Ru(0001) surface with a 1/4 ML p(2×2) oxygen adlayer in hcp hollow sites, surface Ru atom (bonded to O and 9 Ru, and to Cl of the adsorbate; 1.1 Å below the adsorbate-free surface's top heavy atom; one of 4 alike) beside reacted Si(nPr)Cl3 (split into C3H7ClSi (on O and Ru) and 2 × Cl (on Ru)), coverage 0.99 × 10¹⁴ cm⁻²
functional: r²SCAN+rVV10
remark: other products may be lower
bond length Ru-O: 2.03 Å
shortest bond length Ru-Ru: 2.58 Å
longest bond length Ru-Ru: 2.82 Å
bond length Ru-Cl (to the adsorbate): 2.49 Å